Calculated properties

According to r²SCAN, Co4Mn3Pt in P-6m2, No. 187 (ISPIN = 1) has a V/N of 10.8 Å^3/atom.
At the HSE level, B3P3N8 in Cc shows a HSE06 Young's modulus of 516 GPa, a modulus of elasticity in shear of 213.7 GPa and an incompressibility of 294 GPa.
According to r2SCAN+U, Fe2Li2MgO5 in R-3m, No. 166 has a calculated band gap Eg of 0.00 eV.
At the AFQMC on cohesion (against r2SCAN) level, B2MgO6Ti in R-3, No. 148 shows an AFQMC correction to the cohesive energy of -0.10 eV/atom.
At the r²SCAN level, B2CoOs4Sc2W in P4/mbm, No. 127 (plane: (0 1 0), along: 1 0 0) shows an ideal shear stress τ_max of 18.7 GPa and a critical shear strain γc at peak stress of 30 %.
At the r2SCAN+DMFT at 600 K with a fixed double counting, paramagnetic level, FeNTi in P4/nmm, No. 129 (double counting: fixed, bands: r2scan, kelvin: 600) shows a DMFT spectral gap in the paramagnetic state of 0.0 eV, a largest long-lived local moment along one axis in paramagnetic DMFT of 1.42 μB and a maximum root-mean-square z component of the instantaneous local moment in DMFT of 2.18 μB.
At the r²SCAN level, Ga2O6TiZn in C2/m, No. 12 (ISPIN = 1) shows a V/N of 10.7 Å^3/atom.
At the r2SCAN+U fit to orders level, Mn5O8 in R-3, No. 148 (transition: Curie) shows a mean-field estimate of the Curie point from Jij fitted to spin-configuration energies of 412 K, a Weiss constant from a fit to ordered spin states of 382 K, a magnon bandwidth W from a fit to the energies of magnetic configurations of 106 meV and a spin wave stiffness coefficient from exchange constants fitted to spin configurations of 81 meV Å².